Simulation summary

Q: What does rVV10 give for a Bi dopant on a Pt site (site 2 of 2) in Hf1 Pt3 S8 [C2/m] (substitution level 1/9) (remark: doubtful)?
A: The net magnetic moment of the simulation cell (spin only) is 0.341 μ_B and the maximum local spin moment is 0.038 μ_B.

Task: estimate the DFT (PBEsol) result for a neutral H interstitial in BaTiF5 [C2/c] (42-atom cell).
Answer: net magnetic moment of the simulation cell (spin only) 5 μ_B and maximum local spin moment 0.687 μ_B